First-principles data

- Sr4SeS3 in Pm-3m: LAK harmonic mean of the directional hole effective masses 0.574 mₑ, mixing energy relative to SrSe and SrS in the Fm-3m structure 12.38 meV per atom
- Ge4TeSe3 in R3m: SCAN harmonic mean of the directional hole effective masses 0.270 mₑ
- Ti2SnSi3O12 in P1: PBEsol (remark: doubtful) harmonic mean of the directional hole effective masses 5.165 mₑ
- 2H-tungsten ditelluride in P63/mmc: rev-vdW-DF2 (remark: doubtful) harmonic mean of the directional hole effective masses 0.480 mₑ
- Ga2Al2P3N in Fmm2: optB88-vdW harmonic mean of the directional hole effective masses 0.354 mₑ
- ScZr2TaO8 in I-4: PBEsol harmonic mean of the directional hole effective masses 1.699 mₑ
- Be3ZnS2Se2 in R3m: WC harmonic mean of the directional hole effective masses 0.432 mₑ
- Rb2K2SeS4 in Cmm2: PBE (remark: doubtful) harmonic mean of the directional hole effective masses 4.481 mₑ